DFT results

r2SCAN+U predicts that Cs2KPuBr5 [Cmc21] has a Pu spin moment magnitude (with SOC) of 5.42 μ_B and a net μ_spin (SOC) of 5.86 μB per formula unit.